* gaseous SiI(NMe2), name: (dimethylamido)iodosilicon: binary-encounter-Bethe (BEB) theory on G0W0 levels//ωB97X-D3(BJ) (remark: not checked against measurements) electron energy at the ionization cross section maximum 62 eV
* gaseous SnH2(CO), name: carbonyldihydridotin: binary-encounter-Bethe (BEB) theory on G0W0 levels//ωB97X-D3(BJ) (remark: not checked against measurements) electron energy at the ionization cross section maximum 60 eV
* gaseous GeH(OMe), name: hydrido(methoxo)germanium: binary-encounter-Bethe (BEB) theory on G0W0 levels//ωB97X-D3(BJ) (remark: not checked against measurements) electron energy at the ionization cross section maximum 69 eV
* gaseous InCl2(hfac), name: dichloro(hexafluoroacetylacetonato)indium: binary-encounter-Bethe (BEB) theory on Hartree-Fock orbitals with an ωB97M-V threshold (remark: not checked against measurements) electron energy at the ionization cross section maximum 101 eV
* gaseous SiH2(iPr), name: dihydrido(isopropyl)silicon: binary-encounter-Bethe (BEB) theory on G0W0 levels//ωB97X-D3(BJ) (remark: not checked against measurements) electron energy at the ionization cross section maximum 66 eV
* gaseous MeSO3H, name: methanesulfonic acid: binary-encounter-Bethe (BEB) theory on G0W0 levels//ωB97X-D3(BJ) (remark: not checked against measurements) electron energy at the ionization cross section maximum 91 eV
* gaseous SnCl4(PMe3), name: tetrachloro(trimethylphosphine)tin: binary-encounter-Bethe (BEB) theory on G0W0 levels//ωB97X-D3(BJ) (remark: not checked against measurements) electron energy at the ionization cross section maximum 66 eV
* gaseous CF3CH=CHF, name: (E)-1,3,3,3-tetrafluoropropene: binary-encounter-Bethe (BEB) theory on G0W0 levels//ωB97X-D3(BJ) (remark: not checked against measurements) electron energy at the ionization cross section maximum 106 eV
* gaseous SiHClBr, name: bromochlorosilyl radical: binary-encounter-Bethe (BEB) theory on G0W0 levels//ωB97X-D3(BJ) (remark: not checked against measurements) electron energy at the ionization cross section maximum 62 eV
* gaseous SnMe4, name: tetramethyltin: binary-encounter-Bethe (BEB) theory on G0W0 levels//ωB97X-D3(BJ) (remark: not checked against measurements) electron energy at the ionization cross section maximum 66 eV
* gaseous Al(iBu)3, name: triisobutylaluminium (TIBA): binary-encounter-Bethe (BEB) theory on G0W0 levels//ωB97X-D3(BJ) (remark: not checked against measurements) electron energy at the ionization cross section maximum 70 eV
* gaseous CHF2CF2CHF2, name: 1,1,2,2,3,3-hexafluoropropane: binary-encounter-Bethe (BEB) theory on G0W0 levels//ωB97X-D3(BJ) (remark: not checked against measurements) electron energy at the ionization cross section maximum 114 eV
* gaseous Cd(OH), name: hydroxocadmium: binary-encounter-Bethe (BEB) theory on G0W0 levels//ωB97X-D3(BJ) (remark: not checked against measurements) electron energy at the ionization cross section maximum 86 eV
* gaseous SiHBr, name: bromosilylene: binary-encounter-Bethe (BEB) theory on G0W0 levels//ωB97X-D3(BJ) (remark: not checked against measurements) electron energy at the ionization cross section maximum 56 eV
* gaseous BS, name: boron monosulfide: binary-encounter-Bethe (BEB) theory on G0W0 levels//ωB97X-D3(BJ) (remark: not checked against measurements) electron energy at the ionization cross section maximum 61 eV
* gaseous InOF, name: fluorooxoindium: binary-encounter-Bethe (BEB) theory on G0W0 levels//ωB97X-D3(BJ) (remark: not checked against measurements) electron energy at the ionization cross section maximum 98 eV